Calculated properties

| formula | space group | case | functional | remark | result |
|---|---|---|---|---|---|
| Zr3TiSeTe7 | P3m1 | Bi substituting for Te (site 6 of 7), 1 in 21 | r2SCAN+rVV10 | - | density of states within about 0.4 eV of the Fermi energy 0.412 states/eV per atom |
| CaPd2Sb | Pnma, #62 | - | rVV10 | - | density of states within about 0.4 eV of the Fermi energy 0.335 states/eV per atom |
| HfSeTe | Pm, #6 | selenium-site phosphorus (site 2 of 4), 1 in 8 | rev-vdW-DF2 | - | density of states within about 0.4 eV of the Fermi energy 0.224 states/eV per atom |
| Cu2InSe2S | Cc, #9 | - | r2SCAN+SOC | - | density of states within about 0.4 eV of the Fermi energy 0.484 states/eV per atom |
| Ag2CuSiS4 | I-4, #82 | neutral copper vacancy, 32-atom cell | r2SCAN meta-GGA | doubtful: the average over energy may be far from the value at the Fermi level itself, and can even change the other way | density of states within about 0.4 eV of the Fermi energy 0.608 states/eV per atom |
| Hf6P3Se4S2 | C2/m, #12 | - | rev-vdW-DF2 | - | density of states within about 0.4 eV of the Fermi energy 0.284 states/eV per atom; mixing energy relative to Hf2PSe2 and Hf2PS2 in the R-3m structure 0.750 meV per atom |
| Ca3Ga4Al2 | C2/m | neutral Ca vacancy (12-fold site), 27-atom cell | DFT (PBEsol) | - | density of states within about 0.4 eV of the Fermi energy 0.380 states/eV per atom |
| YbBi2O4I | P4/mmm | neutral I-on-Bi antisite, 32-atom cell | r2SCAN meta-GGA | doubtful | density of states within about 0.4 eV of the Fermi energy 1.770 states/eV per atom |
| Bi2Sn3As6 | Cm, #8 | - | DFT-LDA | - | density of states within about 0.4 eV of the Fermi energy 0.290 states/eV per atom |
| TiNbGaC | P-6m2, #187 | neutral titanium-on-niobium antisite defect, 32-atom cell | optB88-vdW | - | density of states within about 0.4 eV of the Fermi energy 0.341 states/eV per atom |
| Au5Sn | R32, #155 | - | HSE03 | - | density of states within about 0.4 eV of the Fermi energy 0.227 states/eV per atom |
| CoNi6Ge | P-6m2, #187 | middle pair | DFT (PBEsol) | - | density of states within about 0.4 eV of the Fermi energy 1.183 states/eV per atom; spin polarization near the Fermi level -46.94 %; net spin magnetic moment per cell 7.865 μ_B; largest single-site spin moment (m_max) 1.817 μ_B; pair interaction energy (negative = attractive) 0.017 eV |
| TaWS2Te2 | P-6m2 | - | r2SCAN+SOC | - | density of states within about 0.4 eV of the Fermi energy 0.539 states/eV per atom |
| CaIr2SiGe | I4mm, #107 | neutral iridium vacancy, 25-atom cell | r2SCAN meta-GGA | - | density of states within about 0.4 eV of the Fermi energy 0.314 states/eV per atom |
| antiperovskite Ti3AlC | - | - | r2SCAN+D3(BJ) | - | density of states within about 0.4 eV of the Fermi energy 0.620 states/eV per atom |
| ZrSc17As6P9S3 | P1 | - | HSE06 hybrid DFT | - | density of states within about 0.4 eV of the Fermi energy 0.189 states/eV per atom |
| MgRh3B | C2, #5 | magnesium-site cadmium, 1 in 6 | optB86b-vdW | - | density of states within about 0.4 eV of the Fermi energy 0.670 states/eV per atom |
| ZrPt2Se6 | P-3m1, #164 | - | rev-vdW-DF2 | - | density of states within about 0.4 eV of the Fermi energy 0.205 states/eV per atom |
| YHfPt6 | P4/mmm | neutral Y vacancy, 32-atom cell | r2SCAN+SOC | - | density of states within about 0.4 eV of the Fermi energy 0.636 states/eV per atom |
| CaTiIr2Ge | I-4m2, #119 | - | MS0 | - | density of states within about 0.4 eV of the Fermi energy 0.624 states/eV per atom |
| ZnMnAsO | P4mm, #99 | - | PBEsol+U | doubtful | density of states within about 0.4 eV of the Fermi energy 0.319 states/eV per atom |
| L12 TaRh3 | Pm-3m | - | TM | - | density of states within about 0.4 eV of the Fermi energy 0.598 states/eV per atom |
| TaCu2Co3Al3 | Amm2, #38 | - | mBEEF | - | density of states within about 0.4 eV of the Fermi energy 0.565 states/eV per atom |
| HfTaSe2Te2 | P2/m, #10 | hafnium-site lutetium, 1 in 4 | DFT (PBEsol) | - | density of states within about 0.4 eV of the Fermi energy 0.411 states/eV per atom |
| LaRu2Ga3 | P6/mmm, #191 | neutral ruthenium vacancy, 36-atom cell | DFT (PBEsol) | - | density of states within about 0.4 eV of the Fermi energy 0.803 states/eV per atom |
| ScAuIn5 | P4/mmm, #123 | indium-site aluminum (11-fold site), 1 in 20 | HSE06 hybrid DFT | - | density of states within about 0.4 eV of the Fermi energy 0.369 states/eV per atom |
| Y3Pt2Ni | P21/m, #11 | yttrium-site scandium (next to 1 Ni and 6 Pt), 1 in 12 | DFT-LDA | - | density of states within about 0.4 eV of the Fermi energy 0.654 states/eV per atom |
| ZrMo3S5Te3 | P3m1, #156 | neutral tellurium-on-sulfur antisite defect (site 2 of 5), 36-atom cell | HSE06+D3(BJ) | - | density of states within about 0.4 eV of the Fermi energy 0.143 states/eV per atom; spin polarization near the Fermi level 37.24 %; largest single-site spin moment (m_max) 0.337 μ_B |
| YPdAu4 | R3m, #160 | gold-site indium (6-fold site), 1 in 16 | HSEsol | - | density of states within about 0.4 eV of the Fermi energy 0.367 states/eV per atom |
| Ca3LaNi8 | R3m, #160 | - | HSE06 hybrid DFT | - | density of states within about 0.4 eV of the Fermi energy 0.478 states/eV per atom |
| Ti5Ta5W2 | C2/m | - | r2SCAN meta-GGA | - | density of states within about 0.4 eV of the Fermi energy 1.272 states/eV per atom |
| Sc2InAlC | P4/mmm, #123 | indium-site tin, 1 in 6 | r2SCAN meta-GGA | - | density of states within about 0.4 eV of the Fermi energy 0.296 states/eV per atom |